{"formula": "La2C2S", "sg": "C2/c", "xc": "r2SCAN", "distance between nearest carbon atoms [angstrom]": 1.31, "nearest-neighbour La–C distance [angstrom]": 2.50, "nearest-neighbour La–S distance [angstrom]": 3.02}
{"formula": "OsPb2KO6", "sg": "P2_1/c", "xc": "r2SCAN", "average Bader volume of K [Å3]": 18.5, "average Bader volume of Pb [Å3]": 21.8, "average Bader volume of Os [Å3]": 9.6, "average Bader volume of O [Å3]": 13.9}
{"formula": "Pd2GdGe2", "sg": "I4/mmm", "xc": "r2SCAN", "theoretical electronic band gap [eV]": 0.0}
{"formula": "Cu8Mg3Sr", "sg": "R3m", "xc": "r2SCAN", "remark": "metallic, and in good metals electrons carry most of the heat", "Pugh's ductility index (B/G)": 2.49, "speed of sound (longitudinal) [km/s]": 4.62, "transverse sound velocity [km/s]": 2.36, "average sound speed v_avg [km/s]": 2.65, "T_Debye [K]": 317, "κ_min [W/(m K)]": 0.84}
{"formula": "FeMo2W", "sg": "Cmmm", "xc": "r2SCAN", "elastic stiffness C44 [GPa]": 121, "elastic stiffness C55 [GPa]": 115, "elastic stiffness C66 [GPa]": 122}
{"formula": "Ga12Fe7", "sg": "P-1", "xc": "r2SCAN", "nearest-neighbour Fe–Ga distance [angstrom]": 2.46}
{"formula": "RbNaSeO4", "sg": "P63", "xc": "r2SCAN", "me* (∥ ab) [m₀]": 0.55, "electron mass parallel to the c-axis [m₀]": 0.59}
{"formula": "Zn2Ni3Y", "sg": "Cmmm", "xc": "r2SCAN", "hyperbolic window width [eV]": 0.00, "mean interband ε″ (800–2500 nm)": 42}
{"formula": "AlInBa3Ge2", "sg": "Imm2", "xc": "r2SCAN", "perceptual lightness L*": 71, "a* coordinate in CIELAB color space": 0.00, "b* (CIELAB color)": -2, "chroma in the CIE L*a*b* colour space": 2}
{"formula": "Al3CuTi3Ge2", "sg": "P-62m", "xc": "r2SCAN", "Ge 4s orbital occupancy per atom": 1.2, "Ge 4s-band center vs. EF (occupied states) [eV]": -9.84, "Ge 4p orbital occupancy per atom": 3.2, "Ge 4p-band center vs. EF (occupied states) [eV]": -3.91}
{"formula": "Sr2Zn3", "sg": "Cmce", "xc": "r2SCAN", "V/N [A^3/atom]": 26}
{"formula": "La2Zn3Ga5", "sg": "P-4m2", "xc": "r2SCAN", "interband imaginary permittivity ε″ at 3 eV": 17, "interband imaginary permittivity ε″ at 5 eV": 6.9}
{"formula": "ScPSe4", "sg": "C2/m", "xc": "r2SCAN+rVV10", "ΔEf [eV atom⁻¹]": -0.9}
{"formula": "Au3CuBa2Ge4", "sg": "P-4m2", "xc": "r2SCAN", "Ba 5p orbital occupancy per atom": 6.0, "Ba 5p-band center vs. EF (occupied states) [eV]": -13.32, "Cu 3d orbital occupancy per atom": 9.7, "Cu 3d-band center vs. EF (occupied states) [eV]": -2.80, "Au 5d orbital occupancy per atom": 9.6, "Au 5d-band center vs. EF (occupied states) [eV]": -5.04}
{"formula": "La2ScTaO7", "sg": "Imma", "xc": "HSE06", "theoretical electronic band gap [eV]": 5.1}
{"formula": "SnIn4Mg4", "sg": "I4/mmm", "xc": "r2SCAN", "Sn 5p orbital occupancy per atom": 3.3, "Sn 5p-band center vs. EF (occupied states) [eV]": -3.18}
{"formula": "WTi2", "sg": "P-3m1", "xc": "r2SCAN", "nearest-neighbour Ti–W distance [angstrom]": 2.72}
{"formula": "Ba2CaCoFe2F14", "sg": "C2/c", "xc": "HSE06", "largest sphere-integrated Fe moment magnitude [μB]": 4.09, "largest sphere-integrated Co moment magnitude [μB]": 2.62, "largest sphere-integrated F moment magnitude [μB]": 0.10}
{"formula": "Ag2TiIn", "sg": "Fm-3m", "xc": "r2SCAN", "magnetization M [μB per atom]": 0.0}
{"formula": "TaTi3Sr4O12", "sg": "Im-3m", "xc": "r2SCAN+U", "elastic stiffness C11 [GPa]": 354, "elastic stiffness C12 [GPa]": 101, "elastic stiffness C44 [GPa]": 107}
{"formula": "IrRh3Sr2Sb4", "sg": "P-4m2", "xc": "r2SCAN", "crystal density [g/cc]": 8.75}
{"formula": "AgBaAsS3", "sg": "C2/m", "xc": "r2SCAN+rVV10", "Ag 4d orbital occupancy per atom": 9.8, "VBM-referenced center of mass of the occupied Ag 4d partial DOS [eV]": -3.24, "Ba 5p orbital occupancy per atom": 6.0, "VBM-referenced center of mass of the occupied Ba 5p partial DOS [eV]": -12.84, "As 4s orbital occupancy per atom": 1.7, "VBM-referenced center of mass of the occupied As 4s partial DOS [eV]": -10.88}
{"formula": "PuScBa2S6", "sg": "P2_1/c", "xc": "r2SCAN+rVV10", "S 3p orbital occupancy per atom": 4.8, "VBM-referenced center of mass of the occupied S 3p partial DOS [eV]": -1.67}
{"formula": "Ba3PbS4O16", "sg": "Pm", "xc": "r2SCAN", "elastic stiffness C44 [GPa]": 20.8, "elastic stiffness C55 [GPa]": 27.6, "elastic stiffness C66 [GPa]": 10.3, "elastic stiffness C15 [GPa]": 2.3, "elastic stiffness C25 [GPa]": 3.3, "elastic stiffness C35 [GPa]": -0.4}
{"formula": "Ag3TeS3", "sg": "P2_1/m", "xc": "r2SCAN", "real part ε1 of the complex permittivity for 633 nm light": 9.9, "Im(ε) at 633 nm": 7.4}
{"formula": "Hg3O(AsO4)", "sg": "P21/c", "xc": "r2SCAN", "V/N [A^3/atom]": 16}
{"formula": "Cs2NaAs7", "sg": "P21/c", "xc": "r2SCAN+rVV10", "theoretical electronic band gap [eV]": 1.7}
{"formula": "Li2TlCO7P", "sg": "P2_1/m", "xc": "r2SCAN", "effective mass of electrons [m₀]": 0.79}
{"formula": "LaCeO2S", "sg": "P3m1", "xc": "r2SCAN", "magnetization M [μB per atom]": 0.2}
{"formula": "NaSi2O4(OH)·H2O", "sg": "Fdd2", "xc": "r2SCAN", "Pugh's ductility index (B/G)": 1.67, "speed of sound (longitudinal) [km/s]": 6.12, "transverse sound velocity [km/s]": 3.53, "average sound speed v_avg [km/s]": 3.92, "T_Debye [K]": 529, "κ_min [W/(m K)]": 1.5}
{"formula": "BaCa2P2O8", "sg": "R-3", "xc": "r2SCAN", "energy above the convex hull [meV per atom]": 40, "cohesive energy [eV atom⁻¹]": 5.85, "crystal density [g/cc]": 4.15}
{"formula": "LuBaLiSe3", "sg": "Cmcm", "xc": "r2SCAN+rVV10", "electron density-of-states effective mass [m₀]": 0.48, "effective density of states in the conduction band at 300 K [cm^-3]": 8.5e+18, "spacing of the two lowest CBs [eV]": 0.68, "hole effective mass [m₀]": 0.68, "mh* (DOS) [m₀]": 0.90, "Nv at 300 K [cm^-3]": 2.1e+19}